PET-OMAD-S (machine-learned potential) gives the (100) surface of PdPt (space group P4/nmm) (8.2 Å film) a surface energy γ of 2.1 J m⁻². In experiments on Ni (Fm-3m), the mean surface energy is 2.28 J/m² (crystal-vapor). MACE-MPA-0 (machine-learned potential) predicts that the (311) surface of Ni (space group Fm-3m) (9.4 Å film) has a surface energy γ of 3.2 J m⁻².